Simulation summary

| Formula | Symmetry | Case | Method | Remark | Result |
|---|---|---|---|---|---|
| diamond cubic silicon | - | Sc substitutional, total magnetic moment 0 μB for q = +1 and 1 μB for q = 0, metastable configuration at q = 0 | DD-r2SCAN | it has rearranged away from the named sites; such barriers missed their lab check, and real ones can be far lower | Eb (Marcus), electron capture, q = +1 1.65 eV; Marcus barrier height for hole trapping at the defect with charge 0 0.30 eV |
| monoclinic HfO2 | P21/c | vacancy of Hf, net spin 1 μB at charge -1 and 0 μB at charge -2, in a metastable form at charge -1 | HISS | one charge is never the lowest (negative U); the host also self-traps holes; such barriers missed their lab check, and real ones can be far lower | Marcus barrier height for hole trapping at the defect with charge -2 0.12 eV |